{"formula": "Li2PdO3", "sg": "C2/m", "xc": "G0W0 with the Bethe-Salpeter equation (from r2SCAN)", "lowest zero-momentum exciton energy EX (G0W0/BSE) [eV]": 2.44}